Simulation summary

r2SCAN shifted to the HSE06 gap predicts that BaRu₂Xe₅F₂₂ (Fmmm, #69) has a refractive index in the long-wavelength limit of 1.68, a clamped-ion dielectric permittivity ε(∞) of 2.81, a refractive index at 589 nm of 1.71, a Δn (long-wavelength limit) of 0.207, a birefringence value (Δn) at λ = 589 nm of 0.225 and a constringence of 25.

r2SCAN shifted to the HSE06 gap predicts that K₃IF₈ (I4/mmm, #139) has a refractive index in the long-wavelength limit of 1.61, a clamped-ion dielectric permittivity ε(∞) of 2.60, a refractive index at 589 nm of 1.64, a Δn (long-wavelength limit) of 0.001, a birefringence value (Δn) at λ = 589 nm of 0.001 and a constringence of 27.

r2SCAN+rVV10 shifted to the HSE06 gap predicts that Cs₄Cu₂BiAs (Amm2, #38) has a refractive index in the long-wavelength limit of 2.63, a clamped-ion dielectric permittivity ε(∞) of 6.93, a refractive index at 589 nm of 3.44, a Δn (long-wavelength limit) of 0.342, a birefringence value (Δn) at λ = 589 nm of 1.003 and an energy at which direct absorption first reaches 1 per micrometre of 1.83 eV.

r2SCAN shifted to the HSE06 gap gives BaCaGa₄O₈ (Imm2, #44) a refractive index in the long-wavelength limit of 1.78, a clamped-ion dielectric permittivity ε(∞) of 3.16, a refractive index at 589 nm of 1.80, a Δn (long-wavelength limit) of 0.030, a birefringence value (Δn) at λ = 589 nm of 0.031 and a constringence of 43.

r2SCAN shifted to the HSE06 gap predicts that La₂(CN₂)NCl (Cmmm, #65) has a refractive index in the long-wavelength limit of 2.16, a clamped-ion dielectric permittivity ε(∞) of 4.66, a refractive index at 589 nm of 2.24, a Δn (long-wavelength limit) of 0.112, a birefringence value (Δn) at λ = 589 nm of 0.117 and a constringence of 19.

r2SCAN shifted to the HSE06 gap with spin–orbit coupling gives Cs₃(B₁₂H₁₂)At (R-3m, #166) a refractive index in the long-wavelength limit of 1.79, a clamped-ion dielectric permittivity ε(∞) of 3.20, a refractive index at 589 nm of 1.83, a Δn (long-wavelength limit) of 0.008, a birefringence value (Δn) at λ = 589 nm of 0.010 and a constringence of 32.

r2SCAN shifted to the HSE06 gap predicts that Li2PaSbO6 (R-3) has a refractive index in the long-wavelength limit of 1.92, a clamped-ion dielectric permittivity ε(∞) of 3.68, a refractive index at 589 nm of 1.95, a Δn (long-wavelength limit) of 0.060, a birefringence value (Δn) at λ = 589 nm of 0.064 and a constringence of 41.

r2SCAN+rVV10 shifted to the HSE06 gap gives Cs₂PoO₃ (P321, #150) a refractive index in the long-wavelength limit of 1.82, a clamped-ion dielectric permittivity ε(∞) of 3.30, a refractive index at 589 nm of 1.86, a Δn (long-wavelength limit) of 0.084, a birefringence value (Δn) at λ = 589 nm of 0.096 and a constringence of 27.

r2SCAN+rVV10 shifted to the HSE06 gap predicts that CaGe₅Br₁₂ (C2/m, #12) has a refractive index in the long-wavelength limit of 2.32, a clamped-ion dielectric permittivity ε(∞) of 5.39, a refractive index at 589 nm of 2.46, a Δn (long-wavelength limit) of 0.087, a birefringence value (Δn) at λ = 589 nm of 0.106 and a constringence of 13.

r2SCAN shifted to the HSE06 gap predicts that Ca3Al2(SO4)(OH)2F8·2H2O (C2/c) has a refractive index in the long-wavelength limit of 1.49, a clamped-ion dielectric permittivity ε(∞) of 2.22, a refractive index at 589 nm of 1.50, a Δn (long-wavelength limit) of 0.014, a birefringence value (Δn) at λ = 589 nm of 0.014 and a constringence of 96. Experimentally, it has a refractive index of 1.484 (creedite, single crystal, at 589 nm, greatest principal value).

r2SCAN+rVV10 shifted to the HSE06 gap gives YAgNpS₄ (Imma, #74) a refractive index in the long-wavelength limit of 2.46, a clamped-ion dielectric permittivity ε(∞) of 6.04, a refractive index at 589 nm of 2.66, a Δn (long-wavelength limit) of 0.116, a birefringence value (Δn) at λ = 589 nm of 0.197 and an energy at which direct absorption first reaches 1 per micrometre of 2.68 eV.

r2SCAN+rVV10 shifted to the HSE06 gap gives LiGdTe₂ (R-3m, #166) a refractive index in the long-wavelength limit of 2.80, a clamped-ion dielectric permittivity ε(∞) of 7.86, a refractive index at 589 nm of 3.30, a Δn (long-wavelength limit) of 0.133, a birefringence value (Δn) at λ = 589 nm of 0.310 and an energy at which direct absorption first reaches 1 per micrometre of 2.11 eV.

r2SCAN+rVV10 shifted to the HSE06 gap predicts that Sn₂Se₃S (R-3m, #166) has a refractive index in the long-wavelength limit of 2.85, a clamped-ion dielectric permittivity ε(∞) of 8.10, a refractive index at 589 nm of 3.16, a Δn (long-wavelength limit) of 0.176, a birefringence value (Δn) at λ = 589 nm of 0.195 and an energy at which direct absorption first reaches 1 per micrometre of 1.86 eV.

r2SCAN shifted to the HSE06 gap with spin–orbit coupling gives CsAgPb2Cl6 (P1) a refractive index in the long-wavelength limit of 2.00, a clamped-ion dielectric permittivity ε(∞) of 4.00, a refractive index at 589 nm of 2.10, a Δn (long-wavelength limit) of 0.064, a birefringence value (Δn) at λ = 589 nm of 0.085 and a constringence of 11.

r2SCAN+U shifted to the HSE06 gap gives NaSr3UO6 (R-3c) a refractive index in the long-wavelength limit of 1.86, a clamped-ion dielectric permittivity ε(∞) of 3.46, a refractive index at 589 nm of 1.89, a Δn (long-wavelength limit) of 0.010, a birefringence value (Δn) at λ = 589 nm of 0.011 and a constringence of 39.

r2SCAN shifted to the HSE06 gap predicts that Sc2Hf2O7 (C2/m) has a refractive index in the long-wavelength limit of 1.89, a clamped-ion dielectric permittivity ε(∞) of 3.57, a refractive index at 589 nm of 1.92, a Δn (long-wavelength limit) of 0.048, a birefringence value (Δn) at λ = 589 nm of 0.051 and a constringence of 42.

r2SCAN shifted to the HSE06 gap with spin–orbit coupling gives Cs3Ag2I2Br3 (I4/mmm) a refractive index in the long-wavelength limit of 1.82, a clamped-ion dielectric permittivity ε(∞) of 3.31, a refractive index at 589 nm of 1.87, a Δn (long-wavelength limit) of 0.050, a birefringence value (Δn) at λ = 589 nm of 0.067 and an energy at which direct absorption first reaches 1 per micrometre of 3.65 eV.

r2SCAN shifted to the HSE06 gap predicts that Rb3MnH8 (P63mc) has a refractive index in the long-wavelength limit of 1.69, a clamped-ion dielectric permittivity ε(∞) of 2.85, a refractive index at 589 nm of 1.73, a Δn (long-wavelength limit) of 0.005, a birefringence value (Δn) at λ = 589 nm of 0.004 and a constringence of 26.

r2SCAN+U+rVV10 shifted to the HSE06 gap gives WTeCl₉ (P-1, #2) a refractive index in the long-wavelength limit of 2.23, a clamped-ion dielectric permittivity ε(∞) of 4.96, a refractive index at 589 nm of 2.44, a Δn (long-wavelength limit) of 0.117, a birefringence value (Δn) at λ = 589 nm of 0.162 and an energy at which direct absorption first reaches 1 per micrometre of 1.41 eV.

r2SCAN+rVV10 shifted to the HSE06 gap gives C₅H₁₂CdCl₃N (Cc, #9) a refractive index in the long-wavelength limit of 1.70, a clamped-ion dielectric permittivity ε(∞) of 2.88, a refractive index at 589 nm of 1.72, a Δn (long-wavelength limit) of 0.023, a birefringence value (Δn) at λ = 589 nm of 0.025 and a constringence of 48.

r2SCAN+rVV10 shifted to the HSE06 gap gives PdC10N2H8Cl4 (P-1) a refractive index in the long-wavelength limit of 1.83, a clamped-ion dielectric permittivity ε(∞) of 3.34, a refractive index at 589 nm of 1.87, a Δn (long-wavelength limit) of 0.366, a birefringence value (Δn) at λ = 589 nm of 0.405 and a constringence of 25.

r2SCAN shifted to the HSE06 gap predicts that BaLaON (R3m, #160) has a refractive index in the long-wavelength limit of 2.33, a clamped-ion dielectric permittivity ε(∞) of 5.44, a refractive index at 589 nm of 2.63, a Δn (long-wavelength limit) of 0.064, a birefringence value (Δn) at λ = 589 nm of 0.199 and an energy at which direct absorption first reaches 1 per micrometre of 2.13 eV.

r2SCAN+U shifted to the HSE06 gap predicts that AgV2(P2O7)2 (P-1) has a refractive index in the long-wavelength limit of 1.92, a clamped-ion dielectric permittivity ε(∞) of 3.70, a refractive index at 589 nm of 1.51, a Δn (long-wavelength limit) of 0.285, a birefringence value (Δn) at λ = 589 nm of 1.025 and an energy at which direct absorption first reaches 1 per micrometre of 1.59 eV.

r2SCAN shifted to the HSE06 gap gives NaMgGaF₆ (P-31c, #163) a refractive index in the long-wavelength limit of 1.38, a clamped-ion dielectric permittivity ε(∞) of 1.89, a refractive index at 589 nm of 1.38, a Δn (long-wavelength limit) of 0.015, a birefringence value (Δn) at λ = 589 nm of 0.015 and a constringence of 110.